Computed values

Within r2SCAN, a freestanding 1.07 nm thick membrane with (111) surface orientation, made of nickel monoaluminide (NiAl) (Pm$\bar{3}$m, No. 221) (13 atomic layers thick, Al-terminated top and bottom, top side covered with 7.1 ordered H adatoms per nm²) (remark: not checked against measurements) is found to have a hydrogen adsorption energy ΔE$_{ads}$ per adatom (referenced to ½ H$_{2}$, negative if favorable, without zero-point correction) of -0.24 eV. A freestanding 0.75 nm thick membrane with (100) surface orientation, made of ruthenium aluminide (RuAl) (Pm$\bar{3}$m, No. 221) (5 atomic layers thick, Al-terminated top and bottom, top side covered with 5.6 ordered H adatoms per nm²) was studied in r2SCAN (remark: not checked against measurements), where its hydrogen adsorption energy ΔE$_{ads}$ per adatom (referenced to ½ H$_{2}$, negative if favorable, without zero-point correction) equals -0.03 eV.